DFT results

Compound & Space group & Method & Bulk modulus K [GPa] \\
\hline
CaLaFeVO6 & Pc, no. 7 & DFT-r2SCAN & 175 \\
Cu5Ge & R32, no. 155 & DFT-PBEsol & 156 \\
Ca2Pt2Zn & Immm, no. 71 & r2SCAN+rVV10 & 91 \\
Ca4Fe9O17 & C2, no. 5 & r2SCAN+rVV10 & 157 \\